Relaxed structures from a DFT study of Te on Sb's site at the Al core of the 30° Shockley partial in AlSb (F-43m)

They can include metastable forms and reference structures, such as a clean host or a free molecule. Learned potentials proposed many of the starting structures, and made any amorphous part.

The defect in the dipole's cell (Al288Sb287Te, charge +1), relaxed in r2SCAN:
576
Lattice="23.3494 -21.4254 1.0394 22.1577 21.4254 -0.9375 0 0 17.4789" pbc="T T T"
Sb 13.611 10.251 -0.4
Al 16.153 11.133 -0.263
Al 31.289 11.136 -0.334
Sb 18.73 6.685 -0.212
Sb 26.314 6.667 -0.175
Al 21.259 7.565 -0.177
Al 28.826 7.557 -0.242
Sb 21.228 10.238 -0.191
Sb 28.788 10.226 -0.24
Al 23.751 11.125 -0.186
Sb 16.182 13.815 -0.234
Al 18.721 14.698 -0.156
Al 26.27 14.69 -0.18
Al 18.8 4.013 -0.14
Al 26.381 3.994 -0.121
Sb 23.753 13.799 -0.146
Sb 18.791 17.375 -0.063
Sb 26.298 17.364 -0.096
Al 24 0.433 0.039
Al 16.574 0.459 0.047
Al 21.329 18.282 -0.037
Sb 14.119 -0.487 0.136
Al 14.143 -3.168 0.298
Al 29.27 -3.123 0.253
Sb 31.912 -7.561 0.422
Sb 34.463 -3.908 0.416
Al 11.685 -6.865 0.497
Al 34.444 -6.614 0.524
Sb 11.713 -4.237 0.508
Sb 9.138 -7.636 0.646
Al 6.642 -3.151 0.772
Al 37.022 -3.064 0.911
Sb 6.698 -0.459 0.932
Al 4.249 0.485 1.045
Sb 44.901 -0.462 1.166
Al 42.402 0.445 1.232
Sb 4.61 3.142 1.32
Sb 37.191 -0.398 1.37
Al 7.178 4.012 1.394
Sb 7.238 6.691 1.495
Al 37.597 4.071 1.614
Sb 37.622 6.734 1.635
Al 9.79 7.549 1.701
Al 32.548 7.643 1.736
Sb 12.44 3.075 1.825
Sb 35.08 3.269 1.791
Sb 32.574 10.288 1.842
Al 12.344 11.173 1.761
Sb 14.911 6.684 1.867
Sb 30.089 6.668 1.95
Sb 17.429 10.248 1.935
Al 27.522 11.119 1.949
Sb 10.437 -0.67 1.997
Al 14.968 4.007 1.952
Al 30.15 3.989 1.99
Sb 22.525 6.671 2.017
Al 17.447 7.571 1.959
Al 25.043 7.558 2.005
Sb 25.008 10.23 1.996
Al 19.961 11.131 1.992
Sb 19.977 13.807 2.031
Sb 27.518 13.788 1.987
Al 22.503 14.699 2.049
Sb 32.742 -0.452 2.117
Sb 20.075 3.115 2.068
Sb 27.647 3.103 2.068
Al 22.597 3.999 2.081
Sb 22.559 17.375 2.142
Al 25.082 18.282 2.117
Sb 25.301 -0.46 2.219
Al 20.238 0.447 2.244
Al 27.812 0.429 2.179
Sb 17.73 -0.449 2.292
Al 12.822 0.449 2.253
Sb 20.404 -18.299 2.394
Al 22.925 -17.39 2.358
Sb 22.993 -14.715 2.441
Al 22.994 -6.687 2.449
Sb 22.929 -4.015 2.375
Al 17.879 -3.121 2.403
Al 25.451 -3.131 2.381
Al 17.984 -13.798 2.506
Al 25.522 -13.823 2.451
Sb 17.979 -11.131 2.53
Sb 25.548 -11.146 2.482
Al 28.081 -10.26 2.53
Al 20.5 -10.245 2.483
Sb 20.472 -7.574 2.465
Sb 28.073 -7.582 2.5
Al 15.424 -6.703 2.548
Sb 15.378 -4.03 2.499
Sb 30.565 -4.011 2.48
Al 33.092 -3.08 2.533
Al 30.607 -6.689 2.582
Al 10.399 -3.283 2.619
Al 35.052 0.723 2.619
Sb 33.166 -11.179 2.69
Al 12.943 -10.278 2.659
Sb 12.922 -7.62 2.709
Sb 35.716 -7.554 2.741
Al 7.869 -6.755 2.84
Sb 7.886 -4.092 2.905
Al 38.264 -6.699 2.98
Al 8.162 0.457 3.002
Sb 38.323 -4.017 3.07
Al 40.888 -3.145 3.17
Sb 3.081 -0.462 3.238
Al 0.588 0.457 3.301
Sb 41.154 -0.475 3.399
Al 38.658 0.394 3.504
Sb 8.502 3.083 3.562
Sb 38.812 3.098 3.75
Al 11.078 3.912 3.943
Sb 11.075 6.616 3.916
Al 36.458 7.639 3.854
Al 33.872 4.087 4.004
Te 33.832 6.815 3.998
Al 13.609 7.555 4.029
Sb 13.611 10.25 3.971
Al 31.29 11.148 4.036
Al 28.816 7.578 4.128
Sb 28.786 10.244 4.127
Al 16.15 11.139 4.109
Sb 16.172 13.823 4.14
Sb 16.255 3.114 4.178
Sb 31.407 3.109 4.174
Al 18.79 4.002 4.234
Al 26.382 3.995 4.247
Sb 18.723 6.677 4.159
Sb 26.312 6.669 4.188
Al 21.253 7.562 4.195
Sb 21.228 10.237 4.178
Al 23.751 11.128 4.185
Sb 23.764 13.804 4.222
Al 18.712 14.7 4.219
Al 26.283 14.698 4.189
Al 31.523 0.4 4.329
Sb 23.872 3.106 4.274
Sb 18.771 17.376 4.319
Sb 26.34 17.377 4.27
Al 21.307 18.281 4.34
Sb 21.535 -0.455 4.416
Sb 29.02 -0.459 4.411
Al 24.039 0.436 4.395
Al 16.408 0.451 4.444
Sb 24.166 -18.29 4.538
Al 19.156 -17.4 4.597
Al 26.703 -17.385 4.552
Sb 26.781 -14.71 4.64
Al 21.737 -13.82 4.634
Sb 24.26 -7.579 4.643
Sb 19.149 -4.02 4.584
Sb 26.732 -4.022 4.589
Al 21.661 -3.126 4.551
Al 29.258 -3.124 4.631
Sb 13.879 -0.469 4.562
Sb 19.216 -14.72 4.673
Al 29.321 -13.824 4.709
Sb 21.752 -11.143 4.665
Sb 29.36 -11.141 4.728
Al 16.729 -10.255 4.728
Al 24.279 -10.254 4.663
Sb 16.696 -7.587 4.718
Al 19.211 -6.692 4.652
Al 26.79 -6.697 4.671
Al 14.099 -3.138 4.673
Sb 14.203 -11.147 4.825
Al 31.901 -10.252 4.849
Sb 31.917 -7.557 4.791
Sb 34.483 -3.906 4.781
Al 11.626 -6.692 4.877
Al 34.451 -6.614 4.89
Sb 11.591 -3.998 4.892
Sb 9.129 -7.614 5.011
Al 6.707 -3.156 5.137
Sb 6.976 -0.474 5.242
Al 35.11 0.724 5.235
Al 37.064 -3.098 5.259
Al 4.446 0.454 5.376
Sb 44.821 -0.462 5.562
Al 42.324 0.448 5.64
Sb 37.425 -0.465 5.715
Sb 4.64 3.127 5.679
Al 7.196 4.003 5.744
Sb 7.249 6.685 5.852
Al 37.624 4.072 5.954
Sb 37.626 6.735 6.039
Al 9.796 7.549 6.064
Al 12.344 11.175 6.13
Sb 12.4 3.049 6.218
Sb 35.126 3.248 6.151
Sb 14.898 6.665 6.242
Sb 32.57 10.297 6.204
Al 14.945 3.982 6.331
Sb 30.07 6.671 6.301
Al 17.438 7.56 6.329
Al 32.531 7.654 6.288
Sb 17.425 10.239 6.302
Al 27.52 11.114 6.327
Sb 20.081 3.115 6.435
Sb 27.637 3.103 6.439
Al 22.601 3.999 6.449
Al 30.139 3.994 6.355
Sb 22.527 6.671 6.384
Al 25.045 7.557 6.374
Sb 25.007 10.228 6.365
Al 19.959 11.125 6.361
Sb 19.98 13.802 6.396
Sb 27.513 13.782 6.363
Al 22.507 14.698 6.415
Sb 32.961 -0.39 6.474
Sb 22.567 17.374 6.5
Al 25.09 18.286 6.472
Sb 17.76 -0.455 6.593
Sb 25.268 -0.465 6.611
Al 20.26 0.446 6.576
Al 27.768 0.429 6.583
Al 22.912 -17.389 6.732
Sb 20.387 -18.297 6.771
Sb 22.987 -14.713 6.812
Al 25.515 -13.815 6.823
Sb 20.469 -7.574 6.842
Al 22.991 -6.69 6.822
Sb 15.38 -4.037 6.839
Sb 22.925 -4.017 6.752
Sb 30.591 -3.988 6.845
Al 17.881 -3.126 6.758
Al 25.446 -3.134 6.755
Al 12.665 0.43 6.805
Al 17.985 -13.796 6.868
Sb 17.979 -11.129 6.909
Sb 25.549 -11.138 6.852
Al 28.084 -10.252 6.902
Al 20.5 -10.245 6.856
Sb 28.083 -7.572 6.87
Al 15.43 -6.708 6.905
Al 30.619 -6.673 6.949
Al 33.124 -3.045 6.89
Al 12.943 -10.282 7.023
Sb 12.925 -7.626 7.005
Sb 33.168 -11.18 7.057
Sb 35.711 -7.553 7.113
Al 7.864 -6.766 7.222
Al 10.373 -3.279 7.194
Sb 7.864 -4.107 7.312
Al 38.258 -6.694 7.361
Sb 38.305 -4.012 7.467
Sb 3.126 -0.454 7.53
Al 40.866 -3.134 7.553
Al 0.627 0.458 7.617
Al 8.002 0.486 7.558
Sb 10.37 -0.662 7.81
Sb 41.057 -0.457 7.821
Al 38.552 0.472 7.966
Sb 8.463 3.113 7.954
Sb 38.79 3.148 8.14
Al 36.369 7.631 8.24
Al 11.056 3.928 8.325
Sb 11.066 6.627 8.289
Sb 13.611 10.251 8.34
Al 33.856 4.047 8.364
Sb 33.866 6.721 8.365
Al 13.605 7.557 8.399
Al 31.288 11.136 8.416
Sb 16.276 3.115 8.544
Sb 31.385 3.127 8.541
Sb 18.73 6.685 8.528
Al 28.819 7.558 8.511
Sb 21.228 10.238 8.549
Sb 28.786 10.227 8.497
Al 16.153 11.133 8.477
Sb 16.182 13.815 8.505
Al 31.603 0.461 8.619
Sb 23.868 3.104 8.647
Al 18.8 4.013 8.6
Al 26.381 3.993 8.623
Sb 26.309 6.666 8.559
Al 21.259 7.565 8.564
Al 23.75 11.125 8.556
Sb 23.753 13.799 8.594
Al 18.721 14.699 8.583
Al 26.269 14.69 8.562
Sb 26.298 17.364 8.644
Sb 29.095 -0.455 8.746
Sb 18.79 17.375 8.677
Al 21.328 18.283 8.703
Sb 21.488 -0.453 8.798
Al 23.999 0.432 8.779
Al 16.574 0.459 8.786
Sb 24.176 -18.29 8.898
Al 26.713 -17.389 8.908
Al 21.648 -3.123 8.923
Sb 14.119 -0.487 8.874
Al 19.15 -17.394 8.975
Sb 19.208 -14.715 9.044
Sb 26.784 -14.712 9
Al 21.731 -13.819 9.004
Sb 21.755 -11.143 9.036
Al 24.28 -10.253 9.034
Sb 24.266 -7.578 9.012
Al 19.199 -6.685 9.025
Al 26.795 -6.692 9.039
Sb 19.133 -4.012 8.957
Sb 26.741 -4.017 8.956
Al 14.143 -3.168 9.038
Al 29.27 -3.123 8.994
Al 29.327 -13.835 9.072
Sb 29.36 -11.15 9.096
Al 16.716 -10.246 9.103
Sb 16.683 -7.577 9.093
Sb 14.197 -11.13 9.204
Al 31.899 -10.257 9.217
Sb 31.912 -7.561 9.161
Al 11.685 -6.865 9.241
Sb 11.713 -4.237 9.246
Sb 34.465 -3.909 9.156
Al 34.444 -6.615 9.263
Sb 9.137 -7.635 9.378
Al 6.642 -3.151 9.512
Al 37.025 -3.067 9.65
Sb 6.697 -0.459 9.672
Al 4.248 0.485 9.785
Sb 44.899 -0.462 9.906
Al 42.4 0.447 9.972
Sb 37.194 -0.406 10.108
Sb 4.609 3.141 10.06
Al 7.177 4.011 10.134
Sb 7.237 6.691 10.234
Al 37.58 4.079 10.357
Sb 37.623 6.741 10.398
Al 9.789 7.548 10.441
Al 12.343 11.172 10.5
Sb 12.441 3.074 10.565
Sb 35.074 3.255 10.554
Sb 14.912 6.684 10.607
Al 32.576 7.625 10.553
Sb 32.57 10.282 10.573
Sb 10.437 -0.67 10.735
Al 14.968 4.007 10.691
Al 30.15 3.998 10.749
Sb 30.092 6.675 10.68
Al 17.448 7.571 10.699
Al 25.046 7.557 10.747
Sb 17.429 10.248 10.675
Sb 25.011 10.229 10.735
Al 19.962 11.131 10.732
Al 27.526 11.116 10.694
Sb 27.52 13.785 10.726
Sb 20.075 3.115 10.807
Sb 27.648 3.103 10.809
Al 22.597 3.999 10.82
Sb 22.527 6.671 10.756
Sb 19.977 13.808 10.771
Al 22.504 14.699 10.79
Sb 32.74 -0.457 10.86
Al 27.81 0.43 10.921
Sb 22.559 17.375 10.882
Al 25.082 18.281 10.857
Sb 25.3 -0.461 10.958
Sb 17.731 -0.448 11.031
Al 12.822 0.449 10.992
Al 20.238 0.447 10.983
Sb 20.401 -18.298 11.135
Al 22.921 -17.39 11.097
Sb 22.929 -4.015 11.114
Al 17.88 -3.12 11.143
Al 25.451 -3.131 11.12
Sb 22.989 -14.715 11.179
Al 17.976 -13.801 11.246
Al 25.519 -13.824 11.19
Sb 25.546 -11.147 11.221
Al 20.498 -10.245 11.223
Sb 20.473 -7.573 11.205
Sb 28.072 -7.584 11.239
Al 22.994 -6.687 11.188
Sb 15.378 -4.028 11.238
Sb 30.564 -4.014 11.22
Sb 17.98 -11.132 11.273
Al 28.079 -10.262 11.269
Al 15.423 -6.701 11.29
Al 30.605 -6.691 11.321
Al 33.09 -3.083 11.272
Sb 33.166 -11.18 11.429
Al 12.936 -10.28 11.42
Al 10.4 -3.284 11.358
Al 35.054 0.712 11.358
Sb 12.923 -7.621 11.451
Sb 35.715 -7.555 11.48
Al 7.872 -6.76 11.58
Sb 7.887 -4.096 11.643
Al 38.264 -6.701 11.719
Al 8.163 0.456 11.741
Sb 38.324 -4.021 11.81
Al 40.887 -3.144 11.909
Sb 3.08 -0.462 11.978
Al 0.587 0.457 12.041
Sb 41.152 -0.474 12.138
Al 38.656 0.397 12.243
Sb 8.501 3.082 12.302
Sb 38.803 3.101 12.49
Al 36.366 7.616 12.6
Al 11.078 3.912 12.682
Al 33.862 4.175 12.745
Sb 11.075 6.616 12.656
Sb 33.83 6.815 12.737
Sb 13.611 10.25 12.711
Al 13.609 7.555 12.768
Al 16.15 11.138 12.849
Al 31.304 11.142 12.777
Sb 16.256 3.115 12.917
Sb 31.423 3.101 12.915
Sb 18.726 6.678 12.899
Sb 26.318 6.67 12.928
Al 21.257 7.561 12.935
Al 28.827 7.569 12.868
Sb 21.23 10.237 12.918
Sb 28.796 10.239 12.866
Al 23.755 11.126 12.925
Sb 16.172 13.823 12.88
Al 26.286 14.696 12.929
Sb 23.872 3.107 13.014
Al 18.791 4.003 12.974
Al 26.381 3.995 12.987
Sb 23.766 13.803 12.961
Al 18.712 14.7 12.959
Sb 26.342 17.375 13.01
Al 24.039 0.437 13.135
Al 31.515 0.403 13.068
Sb 18.771 17.376 13.059
Al 21.307 18.281 13.079
Sb 21.535 -0.454 13.156
Sb 29.016 -0.465 13.15
Al 16.408 0.452 13.184
Sb 24.164 -18.29 13.277
Al 19.147 -17.399 13.337
Al 26.702 -17.386 13.292
Sb 19.151 -4.017 13.324
Sb 26.729 -4.025 13.328
Al 21.662 -3.124 13.291
Sb 13.879 -0.468 13.302
Sb 19.214 -14.719 13.412
Sb 26.779 -14.71 13.379
Al 21.733 -13.821 13.373
Al 29.319 -13.825 13.448
Sb 21.752 -11.144 13.405
Al 24.277 -10.255 13.403
Sb 24.259 -7.58 13.382
Al 19.213 -6.687 13.391
Al 26.788 -6.699 13.41
Al 14.1 -3.136 13.412
Al 29.254 -3.128 13.37
Sb 29.359 -11.142 13.468
Al 16.724 -10.249 13.468
Sb 16.7 -7.581 13.458
Sb 31.916 -7.558 13.53
Sb 34.483 -3.908 13.52
Sb 14.218 -11.156 13.566
Al 31.9 -10.253 13.588
Al 11.625 -6.691 13.617
Al 34.45 -6.615 13.629
Sb 11.592 -3.996 13.631
Sb 9.131 -7.618 13.751
Al 6.71 -3.16 13.877
Al 37.065 -3.102 13.999
Sb 6.976 -0.477 13.981
Al 35.114 0.711 13.974
Al 4.447 0.453 14.115
Sb 44.82 -0.462 14.302
Al 42.322 0.449 14.379
Sb 4.639 3.126 14.418
Sb 37.43 -0.473 14.455
Al 7.196 4.002 14.483
Sb 7.248 6.685 14.591
Al 37.607 4.081 14.693
Sb 37.632 6.743 14.759
Al 9.795 7.549 14.803
Sb 35.117 3.232 14.869
Al 32.57 7.635 14.942
Al 12.343 11.175 14.87
Sb 12.4 3.049 14.958
Sb 14.899 6.666 14.981
Sb 30.087 6.679 15.046
Sb 17.426 10.239 15.041
Sb 32.568 10.289 14.953
Al 14.946 3.982 15.07
Al 30.14 4.003 15.075
Sb 22.531 6.672 15.126
Al 17.439 7.56 15.068
Al 25.051 7.556 15.114
Sb 25.011 10.227 15.105
Al 19.96 11.125 15.099
Al 27.527 11.111 15.062
Sb 19.98 13.802 15.136
Sb 27.515 13.779 15.103
Sb 32.959 -0.396 15.209
Sb 20.082 3.116 15.174
Sb 27.64 3.104 15.177
Al 22.602 3.999 15.189
Al 22.507 14.697 15.153
Sb 22.568 17.374 15.239
Al 25.091 18.286 15.21
Sb 17.761 -0.454 15.332
Al 20.261 0.448 15.315
Al 27.767 0.43 15.32
Sb 25.268 -0.465 15.35
Sb 20.385 -18.296 15.509
Al 22.909 -17.389 15.472
Sb 22.925 -4.017 15.491
Al 17.882 -3.124 15.497
Al 25.445 -3.134 15.494
Al 12.666 0.43 15.545
Sb 22.985 -14.713 15.552
Al 17.983 -13.798 15.611
Al 25.514 -13.815 15.563
Sb 17.982 -11.129 15.644
Sb 25.548 -11.139 15.591
Al 28.082 -10.253 15.642
Al 20.5 -10.244 15.595
Sb 20.47 -7.573 15.581
Sb 28.082 -7.573 15.609
Al 15.429 -6.706 15.642
Al 22.991 -6.689 15.562
Sb 15.381 -4.035 15.579
Sb 30.589 -3.991 15.583
Al 33.121 -3.047 15.628
Al 12.935 -10.284 15.743
Sb 12.926 -7.626 15.743
Al 30.618 -6.675 15.688
Sb 33.167 -11.18 15.796
Sb 35.711 -7.552 15.853
Al 10.373 -3.279 15.934
Al 7.867 -6.77 15.962
Al 38.257 -6.695 16.102
Sb 7.865 -4.11 16.053
Sb 38.304 -4.012 16.209
Al 40.865 -3.134 16.293
Sb 3.126 -0.455 16.269
Al 8.002 0.485 16.297
Al 0.627 0.458 16.355
Sb 10.37 -0.663 16.55
Sb 41.057 -0.457 16.562
Al 38.552 0.472 16.702
Sb 8.463 3.113 16.693
Sb 38.79 3.147 16.87
Sb 11.065 6.627 17.028
Al 36.369 7.632 16.952
Al 11.056 3.928 17.064
Al 33.855 4.048 17.072
Sb 33.865 6.721 17.086
Al 13.605 7.557 17.138
Sb 16.277 3.115 17.284
Sb 31.385 3.126 17.265
Al 31.603 0.461 17.351
Sb 23.869 3.104 17.387
Sb 21.488 -0.452 17.538
Sb 29.096 -0.455 17.483
Sb 24.176 -18.291 17.636
Al 26.713 -17.389 17.647
Al 19.151 -17.393 17.715
Sb 26.785 -14.712 17.739
Al 21.734 -13.819 17.747
Sb 19.134 -4.012 17.696
Sb 26.741 -4.017 17.695
Al 21.648 -3.123 17.662
Sb 19.212 -14.715 17.785
Al 29.327 -13.835 17.811
Sb 21.756 -11.143 17.775
Sb 29.361 -11.15 17.835
Al 24.281 -10.253 17.774
Al 16.717 -10.246 17.835
Sb 16.683 -7.577 17.83
Sb 24.266 -7.577 17.751
Al 19.2 -6.685 17.763
Al 26.795 -6.692 17.778
Sb 14.197 -11.129 17.928
Al 31.899 -10.257 17.957
